First-principles data

When Ce2GaSb4As (space group I4mm) is calculated with DFT (LDA), the calculated bandgap is 0.00 eV.
In the lab, Bi2S3 (Pnma) shows a band gap of 1.3 eV (direct). We ran PBE0@PBE on Bi2S3 (space group R-3m) and found that its calculated bandgap is 1.62 eV.